Simulation summary

Crystal	Space group	Functional	Calculated bandgap [eV]
rhombohedral Pd2NiAu	R-3m, rhombohedral	PBEsol+SOC	0.00